According to HSE06, CsAlTe$_2$ in C2/c has a calculated direct gap E$_g$^dir of 3.08 eV, a calculated band gap in the presence of spin-orbit coupling of 2.76 eV and a calculated min. direct gap (incl. SOC) of 3.01 eV.